Crystal	System	Functional	Remark	Electronic part (gas phase) of the Gibbs activation barrier at 25 °C [kJ mol⁻¹]	Implicit solvation term in ΔG‡ (25 °C) [kJ mol⁻¹]	Zero-point correction to the Gibbs free energy barrier at 25 °C [kJ mol⁻¹]	Thermal enthalpy contribution to the Gibbs free energy of activation at 25 °C [kJ mol⁻¹]	−TΔ‡S (25 °C) [kJ mol⁻¹]
F⁻-induced Zr–O bond scission in the ZrO₂ model cluster Zr(OH)₃-OZr(OH)₃ in water	4 further explicit waters, etchant at 1 mol/L, a path on which the metal first binds the new group	ωB97M-V/SMD//B3LYP-D4	this method missed its lab check; the metal has fewer neighbors than in many solids, so may react far more easily than its film; the metal may hold too few waters; ωB97M-V's barriers on metals are below measured ones; forms with a further bridge, which can be much lower, were left out	79.9	-32.0	0.0	-3.0	7.3
oxidation of the Si-Ge bond in the SiGe cluster model Si(GeH₃)(SiH₃)(OH)-GeH₃ by aqueous peracetic acid	3 further explicit waters, etchant at 1 mol/L, multistep oxidation	ωB97M-V/SMD//B3LYP-D4	this method missed its lab check; ωB97M-V's barriers for Ge and SiGe are far above those from measured etch rates	21.1	2.7	3.8	-2.4	62.3
NH₃-assisted hydrolysis of the Si–H bond of the silicon cluster model Si(SiH₃)₂(OH)-H in aqueous solution	3 further explicit waters, etchant at 1 mol/L, associative path	ωB97M-V/SMD//B3LYP-D4	this method missed its lab check; rough, as its top isn't a saddle	26.2	-8.3	-1.9	-2.7	59.3
Si-Si bond cleavage in Si(OH)₃-SiH₂SiH₃ (a cluster model of silicon) by F⁻ in aqueous solution	3 further explicit waters, etchant at 1 mol/L, associative path	ωB97M-V/SMD//B3LYP-D4	this method missed its lab check	-117.5	74.2	18.7	-6.3	69.9